At the r2SCAN+rVV10 level, La6SnGe2Te3 in C2/m shows a formation energy of -1.5 eV atom⁻¹.